First-principles data

Formula & Space group & Theory & Result \\
\hline
Ba6UO8 & No. 225 & r²SCAN+U & modulus of elasticity in shear 34.9 GPa; E 89.8 GPa; Poisson's ratio ν 0.29; theoretical density 6.02 g/cm³; inverse volume compressibility 69.7 GPa; A^U 0.01 \\
C14H15ClHg2I2N2OS & No. 2 & r²SCAN+rVV10 & number of electrons in occupied 5p states per I atom 5.5; mean energy of the filled iodine 5p states measured from the valence band edge -0.88 eV; number of electrons in occupied 3p states per Cl atom 5.6; mean energy of the filled chlorine 3p states measured from the valence band edge -2.24 eV \\
Mn2SiO4 & No. 62 & r²SCAN+U & elastic constant C11 164 GPa; elastic constant C12 92.4 GPa; elastic constant C13 86.4 GPa; elastic constant C22 211 GPa; elastic constant C23 96.2 GPa; elastic constant C33 254 GPa \\
Rb2ZrBr8 & No. 12 & r²SCAN+rVV10 & volume 39.3 Å³/atom \\
TaCrB3 & Cmcm & r²SCAN & mean Bader effective charge QB of Ta 1.57 e; mean Bader effective charge QB of Cr 0.90 e; mean Bader effective charge QB of B -0.82 e \\
TiVW4 & No. 12 & r²SCAN & mean Bader effective charge QB of Ti 1.25 e; mean Bader effective charge QB of V 0.74 e; mean Bader effective charge QB of W -0.50 e \\
C11H12Cl3N2O2PS & P-1 & r²SCAN+rVV10 shifted to the HSE06 gap & RI (λ = 589 nm, close to the ac-plane normal) 1.68; principal index of refraction at λ = 589 nm with vibration direction 22° from c 1.83; refractive index n at 33° from [100] (λ = 589 nm) 1.91 \\
BaScPt2Ga2 & P-3m1 & r²SCAN & free-carrier plasma energy without interband screening 4.05 eV; minimum principal-axis bare plasma energy ħω_p,min 2.07 eV; lowest plasmon energy ħω_pl 11.63 eV; plasmonic figure of merit −ε′/ε″ at 633 nm 0.14; opaque-surface solar absorptance α_sol 43 %; luminous transmittance of a 10 nm thick film 38 % \\
RbAg2Br6 & No. 12 & r²SCAN+rVV10 & average QTAIM atomic volume of Rb 27.8 Å3; average QTAIM atomic volume of Ag 21.6 Å3; average QTAIM atomic volume of Br 36.6 Å3 \\
SrCuZnF6 & C2 & r²SCAN & elastic constant C11 82.7 GPa; elastic constant C12 30.9 GPa; elastic constant C13 40.8 GPa; elastic constant C22 97.2 GPa; elastic constant C23 59.1 GPa; elastic constant C33 94.2 GPa \\
Zn3As2O6 & No. 55 & r²SCAN & energy offset between the first and second valence bands 0.00 eV \\
alpha-WCl6 & - & r²SCAN with spin–orbit coupling & magnitude of the valence-band spin splitting 0.00 meV; VB spin-splitting coefficient α 0.00 eV Å; spin-splitting energy ΔE (CB) 0.00 meV; SOC-induced spin-splitting parameter α (conduction band) 0.00 eV Å \\
CsTlW2O8 & No. 164 & r²SCAN & formation energy per atom -2.00 eV per atom \\
ZrWFe4 & No. 216 & r²SCAN & reflectance at 450 nm 59 %; reflectance at 550 nm 60 %; reflectance at 633 nm 60 %; reflectance at 650 nm 61 % \\
Sr4IrZn & No. 15 & r²SCAN & number of electrons in occupied 5d states per Ir atom 8.8; Ir 5d-band center vs. EF (occupied states) -1.89 eV; number of electrons in occupied 3d states per Zn atom 10; Zn 3d-band center vs. EF (occupied states) -7.28 eV \\
Nb2Ni3Al & No. 194 & r²SCAN & Im ε_inter at ħω = 3 eV 17; Im ε_inter at ħω = 5 eV 7.5 \\
Ba2CaIn2Bi4 & No. 12 & r²SCAN+rVV10 & density of states at the Fermi level 0.20 per eV per atom \\
CrSn2F6 & No. 15 & r²SCAN+U+rVV10 & number of electrons in occupied 2p states per F atom 5.6; mean energy of the filled fluorine 2p states measured from the valence band edge -5.92 eV \\
BaMnBiF & No. 129 & r²SCAN & mean Mn spin moment together with the spin it induces in its surroundings 4.68 μ_B \\
ScHfRuRh & No. 99 & r²SCAN & PDOS(EF) of scandium 3d orbitals per eV per atom of Sc 0.23; PDOS(EF) of hafnium 5d orbitals per eV per atom of Hf 0.23; PDOS(EF) of ruthenium 4d orbitals per eV per atom of Ru 0.099; PDOS(EF) of rhodium 4d orbitals per eV per atom of Rh 0.31 \\
Ac3Cu2CmO8 & No. 99 & r²SCAN & magnitude of the Cu spin magnetic moment with spin-orbit coupling 0.38 μ_B; Cm spin moment magnitude (with SOC) 6.07 μ_B \\
AlGeP & No. 156 & HSE06 & calculated band-gap energy 1.29 eV \\
LiEuW2O8 & No. 13 & r²SCAN & E_hull 0.0 meV/atom; E_coh per atom 6.13 eV per atom; theoretical density 7.24 g/cm³; formation energy per atom including spin-orbit coupling -2.588 eV per atom \\
Rh2CrSi & No. 63 & r²SCAN & mean Bader effective charge QB of Rh -0.82 e; mean Bader effective charge QB of Cr 0.94 e; mean Bader effective charge QB of Si 0.70 e \\